HSE06+D3(BJ) run on W₂V₂S₅Te₃ [P3m1, #156], Nb_W (next to 6 Te), 1/6 substitution finished: mean density of states in a window of roughly ±0.4 eV centred on EF = 0.209 states/eV per atom, degree of spin polarisation around EF = 6.61 %, net μ_spin per cell = 6.048 Bohr magnetons, highest spin magnetic moment among all atomic sites = 1.163 Bohr magnetons
HISS run on GeSe, Al_Ge in a sheet, Al doping level: 11.1% finished: calculated largest spacing between adjacent energy levels near the Fermi level = 2.242 eV, highest spin magnetic moment among all atomic sites = 0.077 Bohr magnetons
DFT-HSE06 run on TiAl₅ [Cmmm, #65], neutral Hᵢ, in the aluminum-rich limit, using a cell of 36 atoms (remark: doubtful: it includes the strain energy of another functional's geometry) finished: E_form = 0.5 eV
DFT (LDA) run on O2I [P21/c], neutral O vacancy (site 4 of 4), 24-atom cell, O-rich (remark: doubtful: it includes the strain energy of another functional's geometry) finished: E_form = 0.7 eV
DFT-HSE06 run on Zr₂NiS₄ [Cm, #8], (0 1 0) slab, d_slab = 9.1 Å finished: ionization potential (IP) = 5.2 eV
DFT (LDA) run on TiCo₂P₂ [P3̄m1, #164], (112̄0) slab, d_slab = 7.2 Å finished: mean density of states in a window of roughly ±0.2 eV centred on EF = 1.060 states/eV per atom
DFT-HSE06 run on monoclinic ZnAs₂, (0 0 1) slab, d_slab = 3.9 Å finished: surface energy per unit area = 0.5 J/m^2
DFT-PBEsol run on ScRu₃Sn₂ [P3̄m1, #164], (101̄0) slab, d_slab = 7.8 Å finished: surface energy per unit area = 2.2 J/m^2
DFT-PBEsol run on Gd₂CuO₄ [Cmce, #64], neutral Gd_Cu, relative to the pure elements, supercell of 28 atoms finished: E_form = -4.5 eV
rVV10 run on VS2N3Br2 [P-1], neutral N vacancy (site 1 of 3), 32-atom cell finished: net μ_spin per cell = 1 Bohr magnetons, highest spin magnetic moment among all atomic sites = 0.525 Bohr magnetons
DFT-r2SCAN run on RbMgP [P4/nmm] finished: average electron effective mass = 0.21 m_e
DFT-PBEsol run on CdHg₅S₂Se₄ [P1, #1] finished: cell volume per atom = 28 A^3/atom
DFT-r2SCAN run on triclinic CuWO₄ [P1̄, #2], Fe_Cu, 1/4 substitution (remark: not the ground state) finished: calculated largest spacing between adjacent energy levels near the Fermi level = 0.355 eV, calculated E_LUMO − E_HOMO = 0.000 eV; vs lab value: undoped CuWO4 (P-1): band gap 2.3 eV
r²SCAN+rVV10 run on Sn₂Te₃ [R3̄m, #166], two-dimensional (2D) nanosheet, 3-layer-thick film (remark: doubtful) finished: mean density of states in a window of roughly ±0.2 eV centred on EF = 0.480 states/eV per atom
DFT-r2SCAN run on BaSrCrO4 [P21/m] finished: cell volume per atom = 17 A^3/atom
SCAN+rVV10 run on NiAs-type AlAs [P63/mmc], Pb substituting for Al, 1 in 18 (remark: doubtful: it includes the strain energy of another functional's geometry) finished: substitutional energy = 2.0 eV
HISS run on Nb8Mn5Fe3 [Pm-3m] finished: calculated bandgap energy = 0.0 eV
DFT-PBEsol run on Cd₈S₄SeTe₃ [P1, #1], neutral Se_S (site 3 of 4), cell size N_atoms = 32 finished: average outward breathing displacement of the defect's nearest neighbours = 0.085 Å, displacement d_max of the most displaced host atom = 0.091 Å
DFT-HSE06 run on Y₂ScIn₂ [P4/mbm, #127], (1 0 0) slab, d_slab = 11.7 Å finished: calculated bandgap energy = 0.0 eV
DFT-HSE06 run on RuWO5 [Pmma], N substituting for O (next to 2 Ru), 1 in 20 (remark: doubtful: the average over energy may be far from the value at the Fermi level itself, and can even change the other way) finished: mean density of states in a window of roughly ±0.4 eV centred on EF = 0.132 states/eV per atom
PET-OMat-S (machine-learned potential) run on YAlN2 [P4/mmm] finished: cell volume per atom = 12 A^3/atom
HSE06+D3(BJ) run on TiPt3Te8 [P-3m1], neutral Ti-on-Pt antisite (site 1 of 2), 36-atom cell finished: mean density of states in a window of roughly ±0.4 eV centred on EF = 0.382 states/eV per atom
DFT-r2SCAN run on YWN3 [Pmc21] finished: cell volume per atom = 13 A^3/atom
DFT-PBEsol run on SnAu, (110) slab, slab thickness of about 15 Å finished: mean density of states in a window of roughly ±0.2 eV centred on EF = 0.444 states/eV per atom